{"compound": "hexagonal KLuO₂", "space_group": "P6₃/mmc, #194", "method": "GGA-PBEsol", "elastic constant C33 [GPa]": 167.5, "elastic constant C44 [GPa]": 35.55, "Poisson's ratio (Hill average)": 0.248, "longitudinal speed of sound in a polycrystal [km/s]": 4.981, "transverse speed of sound in a polycrystal [km/s]": 2.884, "elastic Debye temperature [K]": 386.1}
{"compound": "trigonal LaScCu₂O₄", "space_group": "P3̄m1, #164", "method": "GGA-PBEsol", "elastic constant C33 [GPa]": 273.1, "elastic constant C44 [GPa]": 11.36, "Poisson's ratio (Hill average)": 0.399, "longitudinal speed of sound in a polycrystal [km/s]": 5.506, "transverse speed of sound in a polycrystal [km/s]": 2.261, "elastic Debye temperature [K]": 307.1}
{"compound": "tetragonal Mg₃RhAg₂", "space_group": "P4/mmm, #123", "method": "GGA-PBEsol", "elastic constant C33 [GPa]": 95.82, "elastic constant C44 [GPa]": 58.24, "Drude plasma energy (mean over directions) [eV]": 6.143, "Drude plasma energy (in the basal plane) [eV]": 6.050, "Drude plasma energy (along c) [eV]": 6.325, "resistivity times mean free path, ρλ (mean over directions) [10⁻¹⁶ Ω m²]": 12.48}
{"compound": "tetragonal Y₃ZnCu₂", "space_group": "P4/mmm, #123", "method": "GGA-PBEsol", "elastic constant C33 [GPa]": 114.8, "elastic constant C44 [GPa]": 42.26, "Drude plasma energy (mean over directions) [eV]": 4.053, "Drude plasma energy (in the basal plane) [eV]": 4.194, "Drude plasma energy (along c) [eV]": 3.756, "resistivity times mean free path, ρλ (mean over directions) [10⁻¹⁶ Ω m²]": 13.98}
{"compound": "tetragonal YTiN", "space_group": "P4/nmm, #129", "method": "GGA-PBEsol", "elastic constant C33 [GPa]": 255.9, "elastic constant C44 [GPa]": 92.06, "Poisson's ratio (Hill average)": 0.242, "longitudinal speed of sound in a polycrystal [km/s]": 6.933, "transverse speed of sound in a polycrystal [km/s]": 4.046, "elastic Debye temperature [K]": 533.8}
{"compound": "tetragonal BaSr₂In", "space_group": "I4/mmm, #139", "method": "GGA-PBEsol", "elastic constant C33 [GPa]": 20.51, "elastic constant C44 [GPa]": 13.11, "Poisson's ratio (Hill average)": 0.244, "longitudinal speed of sound in a polycrystal [km/s]": 2.731, "transverse speed of sound in a polycrystal [km/s]": 1.589, "elastic Debye temperature [K]": 148.5}
{"compound": "hexagonal HfSe", "space_group": "P6̄m2, #187", "method": "r²SCAN", "elastic constant C33 [GPa]": 257.6, "elastic constant C44 [GPa]": 131.2, "Poisson's ratio (Hill average)": 0.248, "longitudinal speed of sound in a polycrystal [km/s]": 4.756, "transverse speed of sound in a polycrystal [km/s]": 2.753, "elastic Debye temperature [K]": 339.6}
{"compound": "Y4ZnGe3", "space_group": "P4/mmm", "method": "GGA-PBEsol", "elastic constant C33 [GPa]": 113.4, "elastic constant C44 [GPa]": 27.37, "Poisson's ratio (Hill average)": 0.339, "longitudinal speed of sound in a polycrystal [km/s]": 4.224, "transverse speed of sound in a polycrystal [km/s]": 2.087, "elastic Debye temperature [K]": 250.1}
{"compound": "MoSi", "space_group": "P4/nmm", "method": "GGA-PBEsol", "elastic constant C33 [GPa]": 420.2, "elastic constant C44 [GPa]": 198.8, "Poisson's ratio (Hill average)": 0.229, "longitudinal speed of sound in a polycrystal [km/s]": 7.703, "transverse speed of sound in a polycrystal [km/s]": 4.569, "elastic Debye temperature [K]": 628.0}
{"compound": "TaWNb2S8", "space_group": "P3m1", "method": "rVV10", "elastic constant C33 [GPa]": 58.30, "elastic constant C44 [GPa]": 6.55, "Poisson's ratio (Hill average)": 0.301}
{"compound": "tetragonal calcium difluoride", "space_group": "P4₂/mnm, #136", "method": "GGA-PBEsol", "elastic constant C33 [GPa]": 140.4, "elastic constant C44 [GPa]": 25.32, "Poisson's ratio (Hill average)": 0.351, "experimental value": "CaF2 (fluorite, Fm-3m): Poisson's ratio = 0.283 (298 K, Hill average of single-crystal constants, pulse ultrasonic)"}
{"compound": "hexagonal Ti₄C₂AsP", "space_group": "P6̄m2, #187", "method": "GGA-PBEsol", "elastic constant C33 [GPa]": 328.2, "elastic constant C44 [GPa]": 167.4, "Poisson's ratio (Hill average)": 0.302, "longitudinal speed of sound in a polycrystal [km/s]": 7.569, "transverse speed of sound in a polycrystal [km/s]": 4.030, "elastic Debye temperature [K]": 576.6}
{"compound": "tetragonal Sc₃Pt₂Ga", "space_group": "P4/mmm, #123", "method": "HSE", "elastic constant C33 [GPa]": 190.4, "elastic constant C44 [GPa]": 67.59, "Poisson's ratio (Hill average)": 0.311, "longitudinal speed of sound in a polycrystal [km/s]": 4.598, "transverse speed of sound in a polycrystal [km/s]": 2.409, "elastic Debye temperature [K]": 305.7}
{"compound": "trigonal TaSi₂C₃", "space_group": "P3m1, #156", "method": "N12", "elastic constant C33 [GPa]": 449.4, "elastic constant C44 [GPa]": 43.08, "Poisson's ratio (Hill average)": 0.318, "longitudinal speed of sound in a polycrystal [km/s]": 7.201, "transverse speed of sound in a polycrystal [km/s]": 3.720, "elastic Debye temperature [K]": 553.9}
{"compound": "hexagonal La₂AuSi₃", "space_group": "P6̄m2, #187", "method": "GGA-PBEsol", "elastic constant C33 [GPa]": 127.4, "elastic constant C44 [GPa]": 62.41, "Drude plasma energy (mean over directions) [eV]": 3.790, "Drude plasma energy (in the basal plane) [eV]": 4.436, "Drude plasma energy (along c) [eV]": 1.933, "resistivity times mean free path, ρλ (mean over directions) [10⁻¹⁶ Ω m²]": 17.38}
{"compound": "hexagonal Nb₂SiC", "space_group": "P6₃/mmc, #194", "method": "GGA-PBEsol", "elastic constant C33 [GPa]": 334.2, "elastic constant C44 [GPa]": 197.4, "Poisson's ratio (Hill average)": 0.275, "longitudinal speed of sound in a polycrystal [km/s]": 7.402, "transverse speed of sound in a polycrystal [km/s]": 4.122, "elastic Debye temperature [K]": 571.9}